* orthorhombic LiGaSeS (I212121), -0.75% biaxial strain parallel to (001): r2SCAN calculated band gap 3.17 eV
* cubic vanadium disulfide (Pa-3), cell parameters taken from MnS2: HSE06 calculated band gap 1.82 eV
* trigonal sulfur (P3221): rVV10 (remark: doubtful: it relaxed to a cell whose proportions differ from the given one's by over 8%) calculated band gap 1.72 eV; vs experiment: S (native sulfur, Fddd): band gap = 2.6 eV (approximate)
* YTiPtPd (F-43m): vdW-DF2 calculated band gap 0.00 eV
* tetragonal Ba4Co2Ag2CN (I4/mmm): HSE06 calculated band gap 0.00 eV
* trigonal SnPt2Se6 (P-3m1), under biaxial strain of +1.5% in the (0001) plane, other dimensions fixed: rVV10 calculated band gap 0.00 eV
* CsK2BiF6 (R3), at 6 GPa: HSE06 calculated band gap 6.29 eV
* AlSbSiS (P3m1): vdW-DF3-opt1 calculated band gap 0.77 eV
* half-Heusler HfCoBi: PBEsol+DMFT calculated band gap 0.89 eV
* cubic CaMgLa2 (Fm-3m): optB88-vdW calculated band gap 0.00 eV
* tetragonal Co4SiGe (P4/mmm): r2SCAN calculated band gap 0.00 eV
* orthorhombic germanium diselenide (Fdd2): HSE06 calculated band gap 2.56 eV; vs experiment: GeSe2 (amorphous): optical gap = 2.24 eV (298 K, approximate)